Calculations on the band of the symmetric C-H stretch of CH3 bonded to Si (2 modes per cell) at the reacting site before the step O-H* + SiMe3(NMe2) → O-SiMe3* + HNMe2 on α-cristobalite SiO2(101) with 2.4 OSiMe3 and 2.4 OH per nm² (1.6 nm² cell) with r²SCAN+rVV10 (remark: not checked against measurements; one of several forms of this termination) yield an out-of-plane IR intensity per cell of 1.2 km/mol.
With r²SCAN+rVV10, we obtain for the reaction Ge-Se + H2O → Ge-OH + H-Se of one molecule with one Ge-Se bond in a-GeSe (for one 2.52 Å Ge–Se bond chosen for its low-energy transition state, attacked Ge coordinated by 3 Se, leaving Se by 2 Ge, Ge–Se–Ge angle 89°) (remark: a learned potential made the glass) a zero-point shift in the energy of the molecular precursor state at the bond (free gas and empty glass as reference) of 0.06 eV.
With PBEsol, we obtain for B diffusion along the Σ13 (510)[001] symmetric tilt grain boundary in bcc Mo (remark: the same calculation in r2SCAN missed its lab check) a B_i migration barrier, [001] direction of 2.81 eV and a B_i migration barrier, [1-50] direction of 3.77 eV.
With r2SCAN, we obtain for SiC (F-43m, no. 216) (compression ∥ [111], all other σij = 0) a lowest phonon frequency at 22% compressive strain (small-supercell wavevectors, translational modes excluded, negative if imaginary) of 6.44 THz.
With r²SCAN ΔSCF on r²SCAN+rVV10 geometries, we obtain for a surface Hf atom (bonded to 6 O and H; 1.7 Å below the adsorbate-free surface's top heavy atom) beside intact adsorbed Hf(NEt2)4 on hydroxylated m-HfO2(-111) slab with 2.3 singly coordinated and 2.3 bridge-bonded OH groups per nm² of surface (areal coverage of 0.57 per square nanometer) (remark: its lab check passed, but had no case like this; its calibration, in a metal, may not carry over; at best metastable, as a reacted form is lower; less sure, as electrons probably drifted into a level that the hole pulls down; less sure for a transition metal in a compound) a Hf 4f7/2 core-level binding energy (CLBE, from the surface's pre-adsorption vacuum level, aligned to one measured peak) of 21.35 eV.
Calculations on an H atom (neighbours Ga at 1.54 Å (which has 3 O), Ga at 2.15 Å (5 O); nearest O at 2.35 and 2.38 Å) at interstitial H (charge -1; as H on metal; nearest metals Ga at 1.5 Å, Ga at 2.2 Å, Ga at 2.7 Å, Ga at 2.8 Å and Ga at 2.9 Å) in amorphous Ga2O3 with LAK on r²SCAN geometries (remark: such values missed their lab check, which had only other elements; a learned potential made the glass; usually not the lowest form at this charge) yield a ²H quadrupole coupling constant C_Q of 0.088 MHz and a quadrupolar asymmetry parameter ηQ of 0.11.
With DD-RSH-CAM, we obtain for Na on Si's site in HfSiO4 (I41/amd) a (0/+) CTL above the VBM of 2.78 eV, a (0/+) CTL below the CBM of 6.11 eV, a (2−/0) CTL above the VBM of 3.68 eV, a (2−/0) CTL below the CBM of 5.22 eV, a (3−/2−) CTL above the VBM of 3.68 eV and a (3−/2−) CTL below the CBM of 5.21 eV.
With rev-vdW-DF2, we obtain for the reaction Ru(Me-amd)2(CO)2* + H* → Ru(Me-amd)(CO)2* + HMe-amd* on Ru(10-15) precovered with 11.8 H per nm² (1.69 nm² cell, HMe-amd: N,N'-dimethylacetamidine, Me-amd: N,N'-dimethylacetamidinate) (remark: this method missed its lab check on clean surfaces' barriers; an adsorbed state may be short-lived; the barrier may be far too high, as the path may not begin at the reactant's lowest pose; the barrier may be too low, as DFT didn't follow the whole path; DFT didn't follow the whole path) an activation energy relative to the separately adsorbed reactants of 2.22 eV.
Calculations on the Hf-N pair (Hf_Al–N_O) in α-Al2O3 (in the q = 0 charge state) with r2SCAN (remark: such values missed their lab check, which had only other elements) yield an initial-state contribution to the Al 2p XPS binding-energy shift from the pristine crystal, averaged over 2 atoms 2.2 Å from the defect centre of -0.31 eV and an Al 2p binding energy shift relative to defect-free bulk in the initial-state approximation (single atom 2.6 Å from the defect centre) of -0.48 eV.
With G0W0@ωB97X-D3(BJ)//ωB97X-D3(BJ), we obtain for gaseous NbFCl (name: chlorofluoroniobium) (remark: not checked against measurements) a binding energy of occupied level 7 counted down from the HOMO, degenerate levels counted once of 24.5 eV and a binding energy of occupied level 8 counted down from the HOMO, degenerate levels counted once of 35.4 eV.
With r²SCAN+rVV10, we obtain for the reaction Si-O + H2 → Si-H + H-O of one molecule with one Si-O bond in x = 1.75 composition of a-SiOₓ modeled by Si40O70 (one bond chosen as representative, 1.62 Å long, coordination 4 O at the attacked Si and 2 Si at the leaving O, angle at that O 125°) (remark: barely checked against measurements; the glass is a bond-switching model; probably about 0.2 eV too low, to judge by coupled cluster on molecules) a transition-state energy relative to the gas-phase molecule and pristine glass of 2.64 eV and a barrier height from the molecule's lowest-energy configuration adjacent to the bond of 2.23 eV.
Calculations on one Cl atom on free-standing graphene with a divacancy whose 4 rim atoms are replaced by O (at the penetration transition state) with RPBE-D3(0) on r²SCAN+rVV10 geometries (remark: bonds of the sheet break open; the spin state depends on the k-mesh) yield a total magnetic moment of 0.00 μB.
Calculations on the recoil ejection of H from the surface of hydrogen-terminated germanium (100) in the 2×1 reconstruction (one H at each end of every dimer) (θ = 50° from the outward normal, φ random over open azimuths, highest atom H bound to the surface by 1 H-Ge bond, 1.28 nm² cell, T = 0 K) with r²SCAN molecular dynamics (remark: this method missed its lab check on differences between elements' cohesive energies; a weaker kick sends it skimming sideways, and might free it in the end; from the kinematics of one elastic head-on hit from behind, so not a sputtering threshold) yield a kinematic minimum of the He ion energy for producing the threshold recoil of 5.78 eV, a kinematic minimum of the Ne ion energy for producing the threshold recoil of 20.5 eV, a kinematic minimum of the Ar ion energy for producing the threshold recoil of 38.7 eV, a kinematic minimum of the Kr ion energy for producing the threshold recoil of 79.1 eV, a kinematic minimum of the Xe ion energy for producing the threshold recoil of 123 eV and a lowest primary electron energy able to impart the threshold recoil of 1.71 keV.
With r2SCAN, we obtain for a Ga atom (bonded to 4 O; 3.91 Å from the defect) at an O vacancy (charge 0; the missing O was bonded to 2 Ga and 1 Zn; nearest metals Ga at 1.7 Å, Zn at 1.7 Å, Ga at 2.4 Å, Ga at 3.2 Å and Ga at 3.5 Å) in amorphous Ga-Zn oxide (Ga:Zn = 2:1) (remark: not checked against measurements; a learned potential made the glass; with the core hole its sign may differ) a Ga 1s binding energy shift in the initial-state approximation, relative to the Ga mean in the pristine film of 0.10 eV and an initial-state Ga 1s core-level binding energy shift relative to the same atom in the defect-free structure of -0.03 eV.
With r²SCAN on r²SCAN+rVV10 geometries, we obtain for a surface Si atom (bonded to 2 Si and 4 Ti, and to Si of the adsorbate; 0.1 Å below the adsorbate-free surface's top heavy atom; one of 2 alike) beside reacted SiI4 (split into Si (on Si and Ti) and 4 × I (on Ti)) on bare TiSi2 (001) substrate (C54 phase) (areal coverage of 0.64 per square nanometer) (remark: the thin slab distorts; the surface is metastable, as it has a lower form; other products may be lower) a Bader charge on Si in the ground state of -0.62 e and an atoms-in-molecules (AIM) charge on Si with the core vacancy present and its charge counted of -1.27 e.
With r2SCAN, we obtain for the recoil ejection of F from the surface of (110)-oriented Si slab terminated with one H per top atom and then given 2.4 F-for-H substitutions per nm² (PKA: outermost F with 1 F–Si bond to the surface, direction: outward normal, cell: 1.25 nm², temperature: 0 K) (remark: Bader's method divides the host's own bonds unreliably) an avg. Bader charge (bonded Si neighbors, pre-kick) of 0.87 e.
With PBEsol on HSE06 geometries, we obtain for substitutional Ni on the Ti site in rutile (TiO2) (charge +1, spin 1/2, about C1 symmetry, nucleus: O with 1 Ni at 1.88 Å and 2 Ti at 1.90 to 2.10 Å, 2.6 Å from the atom with the most spin) (remark: this charge is never the stable one; the ground state is unsure) a ¹⁷O Fermi contact term of -1.18 MHz, an anisotropic ¹⁷O hyperfine coupling constant b (A∥ = a + 2b) of -3.25 MHz, a ¹⁷O NQCC of -6.73 MHz and a net spin within the atom's Voronoi cell of 0.015 electrons.
Calculations on hydrogen interstitial near the interface between monoclinic ZrO2(001) and amorphous SiO2 (on the a-SiO2 side, 0.4 Å from interface 1, bonds: 1 O at charge +1, 2 Zr at charge -1) with HSE06 (remark: one site in one model; its depth differs with its charge; this method missed its lab check) yield an Et − EV (+1/-1, m-ZrO2) of 4.25 eV, a (+1/-1) CTL below the CBM of m-ZrO2 of 0.96 eV, an Et − Ev (+1/-1), a-SiO2 of 4.78 eV and a trap level (+1/-1) below EC of a-SiO2 of 2.69 eV.
Calculations on amorphous indium gallium zinc oxide (In:Ga:Zn = 5:1:3 in atomic ratio) with interstitial hydrogen (168-atom model no. 1, EF = E_CBM, chemical potential from ½H2) with DD-PBE0 (remark: a learned potential made the glass; the activation energy is too high, to judge by measurements) yield a ΔEf(min) + ΔEm(long-range) for charge state +1 of 0.17 eV.
Calculations on an O dangling bond (backed by one Si) with added H near the interface of SiO2 on Si(001) under 1.5% biaxial tension (z = 5.4 Å into amorphous SiO2, with z = 0 at interface 1) with r2SCAN (remark: one site in one model; a lower structure may be missing; the same calculation in HSE06 missed its lab check) yield a H binding energy, EF at the top of the Si valence band, reference interstitial H 5.2 Å into amorphous SiO2, positive when bound of 3.43 eV, a H binding energy, EF at the center of the Si band gap, reference interstitial H 5.2 Å into amorphous SiO2, positive when bound of 3.43 eV and an E_bind(H) referenced to H interstitial 5.2 Å deep in a-SiO2, EF = EC of Si, positive for binding of 3.43 eV.
Calculations on the Ge-S pair (Ge_C–S_C) in cubic diamond (C) (charge -1, spin 1/2, about Cs symmetry, nucleus: Ge with 3 C at 1.77 to 1.78 Å and 1 S at 1.98 Å, part of the defect, 2.71 Å from the atom with the most spin) with HSE06 (remark: the isotropic part lacks core polarization) yield an isotropic hyperfine coupling A_iso of the ⁷³Ge nucleus of -14.5 MHz and an anisotropic ⁷³Ge hyperfine coupling constant b (A∥ = a + 2b) of -0.33 MHz.
With ωB97M-V//ωB97X-D3(BJ), we obtain for the ligand-exchange pathway from RhHF5 + BH3 to RhH2F4 + BH2F in the gas phase (remark: not checked against measurements; a species has a lower, rearranged form; a species is a high-lying quartet, not what would really form) a H(products) − H(reactants) at 298 K of -230.2 kJ mol⁻¹, a free enthalpy of reaction ΔrG at 100 °C and 1 bar of -238.7 kJ mol⁻¹, a free enthalpy of reaction ΔrG at 200 °C and 1 bar of -241.4 kJ mol⁻¹, a free enthalpy of reaction ΔrG at 300 °C and 1 bar of -244.2 kJ mol⁻¹ and a free enthalpy of reaction ΔrG at 400 °C and 1 bar of -247.2 kJ mol⁻¹.
With HSE06 on r²SCAN geometries, we obtain for an O atom (bonded to 1 In and 3 Zn at 1.99 to 2.08 Å) in amorphous In-Zn oxide (In:Zn = 1:5) (defect-free, quenched sample 3) (remark: such values missed their lab check; a learned potential made the glass) a C_Q(¹⁷O) of -2.67 MHz.
Calculations on substitutional Pt on the La site in cubic La2O3 (Ia-3, no. 206) (Wyckoff position 24d, coordinated by 6 O at an average distance of 2.45 Å) with HSE06 (remark: spin-orbit coupling matters here, and is left out; less sure for a partly filled d or f shell; r2SCAN misplaces the host's 4f levels; the host's gap may be too narrow) yield a (2+/3+) CTL above the VBM of 0.65 eV, a (2+/3+) CTL below the CBM of 4.29 eV, a (+/2+) CTL above the VBM of 1.30 eV, a (+/2+) CTL below the CBM of 3.64 eV, a (3−/−) CTL above the VBM of 2.99 eV and a (3−/−) CTL below the CBM of 1.95 eV.
With HSE06 on r²SCAN geometries, we obtain for an In atom (bonded to 5 O; 3.93 Å from the defect) at an O vacancy with one H 2.3 Å away (charge -1; as H on metal; the missing O was bonded to 1 In, 2 Ga and 1 Zn; the metals nearest to the vacant site are Ga at 1.6 Å, In at 1.7 Å, Ga at 2.5 Å, Zn at 2.6 Å and In at 3.7 Å) in amorphous In-Ga-Zn-O (In:Ga:Zn = 1:2:1) (remark: such values missed their lab check, which had only other elements; a learned potential made the glass; metals trap two of the electrons, and in HSE06 such forms are almost never as stable as charge +1) a ¹¹⁵In NMR quadrupolar coupling parameter C_Q of -285 MHz.
With r²SCAN ΔSCF on r²SCAN+rVV10 geometries, we obtain for a Cl atom (bonded to 4 Cu of the surface) of reacted SiHCl3 (split into Cl2HSi (on Cu) and Cl (on Cu)) on bare Cu(100) (coverage 0.99 per nm²) (remark: not checked against measurements; other products may be lower) a Cl 2p3/2 binding energy shift relative to Cl bonded to Si in gas-phase SiHCl3 (work function of the adsorbate-free surface added) of -3.39 eV, a Cl 2p3/2 BE shift, initial-state part (adsorbate-free surface WF added, reference: Cl bonded to Si in gas-phase SiHCl3) of 0.01 eV and a Cl 2p3/2 BE shift due to final-state effects, referenced to Cl bound to Si in SiHCl3 vapor (WF of the adsorbate-free surface added to the BE) of -3.40 eV.
Calculations on the Mo5Si3 film grown by thermal ALD from successive MoOCl4, Si2Cl6 and H2 exposures, in that order, on Si-terminated Mo5Si3(110) (doses: 10 Pa for 2 s then 100 Pa for 10 s then 100 Pa for 10 s, with 5 s purges) with a mean-field microkinetic model on RPBE//rev-vdW-DF2 (worse than guessing on published processes) (remark: this model missed its lab check; some by-products' volatility is assumed; saturation is unsure, as dense layers rebuild the surface; no growth of Mo5Si3; that may be false, as this functional puts deposition too far uphill) yield a net growth per cycle of molybdenum at a deposition temperature of 200 °C of 0.00 atoms/nm² and a net growth per cycle of silicon at a deposition temperature of 200 °C of 0.00 atoms/nm².
Calculations on an extra Au atom in organosilicate glass (SiCOH) with one methyl group to each Si (mean over cells' lowest sites) with PBEsol on r²SCAN geometries (remark: not checked against measurements; the glass is a bond-switching model) yield a (0/+) CTL above the VBM of 2.35 eV and a (−/0) CTL above the VBM of 2.77 eV.
Calculations on 2H-MoTe2 (P63/mmc) with a substitutional Os_Mo density of 5.4×10²⁰ cm⁻³ (4.17% of the Mo sublattice) (3D bulk layered phase, charge-neutral ordered dopants, undoped r2SCAN+rVV10 cell, mm2 dopant site, no spin-orbit) with LAK on r²SCAN+rVV10 geometries (remark: not checked against measurements; other states lie between the host-like edges) yield a theoretical ΔEg on doping (host-like band edges) of 0.057 eV.
With ωB97X-D3(BJ), we obtain for the initial complex formed between Pt(CH3)2 and PH3 in the gas phase before the oxidative-addition step that yields PtH(CH3)2(PH2) (singlet spin state) a relative entropy at 298 K and 1 bar (vs. separated reactants) of -143.1 J/(mol K) and a Hirshfeld charge of the first reactant fragment of -0.13 e.
Calculations on layered hexagonal (held flat) AlN with Y on 8.33% of the cation sites (clamped to the wurtzite phase's (0001) plane at +1% biaxial strain, one quasi-random Al44Y4N48 cell) with HSE06 on r²SCAN+rVV10 geometries (remark: not checked against measurements) yield a film energy relative to the wurtzite-type film of 331.4 meV per formula unit.
Calculations on Be on Ga's site next to a vacancy of As in zinc-blende GaAs (F-43m) (charge 0, atom: As with 1 Be at 2.21 Å and 3 Ga at 2.45 to 2.46 Å, 2.2 Å from the defect) with PBEsol ΔSCF on r²SCAN geometries (remark: such values missed their lab check; one k-point can split like atoms by about 0.3 eV) yield an As 3d XPS chemical shift relative to the defect-free host of -0.16 eV.